DFT results

Task: estimate the LAK on r²SCAN geometries result for a Zn atom (neighbours O at 1.89 and 1.97 Å; H at 1.58 Å; nearest metal Zn at 3.16 Å; 1.58 Å from the defect) at an O vacancy holding one H (charge 0; as H on metal; the missing O was bonded to 1 Ga and 3 Zn; nearest metals Ga at 1.7 Å, Zn at 2.1 Å, Zn at 2.1 Å, Zn at 2.5 Å and Ga at 3.2 Å) in a-Ga-Zn-O (cation ratio Ga:Zn = 1:5) (remark: a learned potential made the glass; this form is never the stable one in HSE06).
Answer: local s spin magnetization inside the PAW sphere -0.004 electrons, p spin population ρ_p inside the atom's PAW sphere 0.010 electrons and n_d↑ − n_d↓ in the atom's PAW sphere 0.011 electrons

Q: What does HSE06 on r²SCAN geometries give for a Zn atom (bonded to 5 O; 3.66 Å from the defect) at an O vacancy (charge 0; the missing O was bonded to 3 Ga; nearest metals Ga at 1.4 Å, Ga at 1.6 Å, Ga at 3.3 Å, Zn at 3.3 Å and Zn at 3.3 Å) in amorphous mixed oxide of indium, gallium and zinc in the atomic proportions 1:3:2 (remark: such values missed their lab check; a learned potential made the glass)?
A: The QCC C_Q for Zn-67 is 14.3 MHz.